DFT results

CCo2GdSi (space group No. 63), 155Gd Mössbauer spectroscopy by r²SCAN → Gd isomer shift relative to the SmPd3 source 0.47 mm/s, Gd quadrupole coupling constant -3.14 mm/s, main component Vzz of the EFG tensor at Gd -7.13 ×10²¹ V/m², ηQ(Gd) 0.57
Ce2Ir5B4 (space group Fmmm) by r²SCAN → Fermi-level density of states 0.51 per eV per atom
Mg3MoN3 (space group Cmcm) by r²SCAN → separation of the two highest valence bands in the VBM spin channel 0.43 eV
Cr3GaSe8V (space group No. 160) by r²SCAN → mean energy of the filled vanadium 3d states measured from the Fermi level -2.12 eV, 4p orbital population per Se atom (occupied states) 4.5, mean energy of the filled selenium 4p states measured from the Fermi level -3.22 eV
CrIn2MnO6 (space group No. 1) by r2SCAN+U shifted to the HSE06 gap → RI at 589 nm (vibration direction 53° from b) 2.12, refractive index (589 nm, 7° from c) 2.33, RI at 589 nm (vibration direction 12° from a) 2.34
Au3PtSn4Sr2 (space group No. 115) by r²SCAN → E_form -0.6 eV per atom
BiCmV2O8 (space group No. 119) by r²SCAN → size of the spin moment μS per curium atom with spin-orbit interaction included 6.26 Bohr magnetons, total spin magnetic moment with spin-orbit coupling 6.83 μB per formula unit
C14H13NO7 (space group P21) by r2SCAN+rVV10 shifted to the HSE06 gap → refractive index in the long-wavelength limit 1.80, high-frequency dielectric constant 3.23, refractive index at 589 nm 1.89, static electronic birefringence 0.327, birefringence at 589 nm 0.413, Abbe no. 9.6
C2NdO6Rb (space group No. 15) by r²SCAN → E_form -2.3 eV per atom
AuCuIrMg3Y3 (space group No. 174) by r²SCAN → E_form -0.6 eV per atom
Cl6CsMgMo (space group No. 149) by r2SCAN+U+rVV10 → conduction-band effective mass parallel to the ab plane 9.9 mₑ, electron effective mass along c 8.5 mₑ
AlBBe (space group No. 216) by r²SCAN → imaginary dielectric function ε2 (interband only) at 0.5 eV 0.06, imaginary dielectric function ε2 (interband only) at 0.75 eV 0.01, imaginary dielectric function ε2 (interband only) at 1 eV 0.02, imaginary dielectric function ε2 (interband only) at 1.25 eV 0.01, imaginary dielectric function ε2 (interband only) at 1.5 eV 0.00, imaginary dielectric function ε2 (interband only) at 2 eV 0.00
stannic selenide (space group No. 72) by r2SCAN+rVV10 → electron DOS effective mass 0.52 mₑ, conduction band effective density of states Nc at 300 K 9.3e+18 per cm³, energy offset of the second conduction band from the first 1.44 eV, effective mass of a hole (m*h) 1.1 mₑ, mh* (DOS) 1.5 mₑ, NV (300 K) 4.8e+19 per cm³
Ba3AuBi3 (space group Imm2) by r2SCAN+rVV10 → solar absorptivity of the opaque material 58 %, visible transmittance T_vis at a film thickness of 10 nm 33 %, spectral extent of optical hyperbolicity 0.00 eV, average interband dielectric loss factor ε″ over the 800–2500 nm band 13
CaPd2Pt7Sr2 (space group No. 166) by r²SCAN → imaginary dielectric function ε2 (interband only) at 3 eV 9.1, imaginary dielectric function ε2 (interband only) at 5 eV 4.7
AlIn2LaSe6 (space group No. 15) by r2SCAN+rVV10 → average net Bader charge per La atom 1.90 e, average net Bader charge per In atom 1.18 e, average net Bader charge per Al atom 2.21 e, average net Bader charge per Se atom -1.08 e